According to r2SCAN, the gallium aluminum oxide Ga2Al3O8 in C2/m has a magnetic moment per atom of 0.1 μB per atom.

At the r2SCAN+rVV10 level, GaTeBr in Pnnm shows a magnetic moment per atom of 0.0 μB per atom.

At the r2SCAN level, intermetallic ScPd3Zn2 in Cmmm shows a magnetic moment per atom of 0.0 μB per atom.

According to r2SCAN, B1 indium monophosphide has a magnetic moment per atom of 0.0 μB per atom.

According to r2SCAN, intermetallic YPt2In in P63/mmc has a magnetic moment per atom of 0.0 μB per atom.

At the r2SCAN level, Zr3C2H in P-3m1 (remark: the magnetic order is undecided) shows a magnetic moment per atom of 0.1 μB per atom.

At the r2SCAN+U level, the strontium manganese fluoride SrMn23F48 in P1 shows a magnetic moment per atom of 0.1 μB per atom.

At the r2SCAN level, Cu8Hg3AuGe4Te8S8 in Cm shows a magnetic moment per atom of 0.0 μB per atom.

At the r2SCAN level, Na5SbO5 in C2/m shows a magnetic moment per atom of 0.0 μB per atom.

According to r2SCAN, LaPd12B6 in Cmc21 has a magnetic moment per atom of 0.0 μB per atom.

According to r2SCAN, the nickel gallium germanide NiGaGe in F-43m has a magnetic moment per atom of 0.0 μB per atom.

At the r2SCAN level, YCo2GeC in Cmcm shows a magnetic moment per atom of 0.0 μB per atom.

At the r2SCAN level, intermetallic MnIr8 in I4/mmm shows a magnetic moment per atom of 0.1 μB per atom.

At the HSE06 level, the strontium zinc nitride Sr2ZnN2 in I4/mmm shows a magnetic moment per atom of 0.0 μB per atom.

At the r2SCAN level, the hafnium germanide Hf2Ge in P-62m shows a magnetic moment per atom of 0.0 μB per atom.

According to r2SCAN, intermetallic Zr2Nb3Re in R-3m has a magnetic moment per atom of 0.0 μB per atom.